First-principles data

## gaseous SnHCl, name: chlorohydridotin
G0W0@ωB97X-D3(BJ)//ωB97X-D3(BJ) results
binding energy of occupied level 1 (counted from the highest, with levels of like energy grouped): 9.4 eV

## amorphous In-Ga-Zn-O (In:Ga:Zn = 1:1:2), Zn atom (neighbours O at 1.90, 1.96 and 2.00 Å; H at 1.64 Å; nearest metal Zn at 2.70 Å; 1.64 Å from the defect) at an O vacancy with one H 3.1 Å away (charge -1; as H on metal; the missing O was bonded to 1 In, 1 Ga and 2 Zn; the metals nearest to the vacant site are In at 1.7 Å, In at 2.1 Å, Zn at 2.2 Å, Ga at 2.7 Å and Zn at 3.2 Å)
r²SCAN results
remark: such values missed their lab check; a learned potential made the glass; metals trap two of the electrons, and in HSE06 such forms are almost never as stable as charge +1; includes a lasting rearrangement of the glass
quadrupole coupling C_Q of ⁶⁷Zn: -17.1 MHz
field-gradient asymmetry η: 0.85

## Si4O5N2/Si(001) interface with a nearby oxygen vacancy, at a depth of 4.8 Å in amorphous Si4O5N2 from interface 2, 2-fold coordinated by Si
TASK results
remark: one site in one model; one charge is only metastable; its rebonding leaves an atom further out short of a bond; not converged with the cell's size; the same calculation in HSE06 missed its lab check
transition level above valence band of Si (+2/0): -0.55 eV

## Nd-substituted polar orthorhombic ZrO2 with Nd on 6.25% of cation sites and 1.56% of the O sites vacant to compensate it, (001) film, in-plane biaxial strain 0%, a single quasi-random Zr30Nd2O63 configuration, best (lowest) unconstrained path found for reversing P in 32 f.u.
GGA-PBEsol results
remark: not checked against measurements
switching barrier: 22.7 meV per formula unit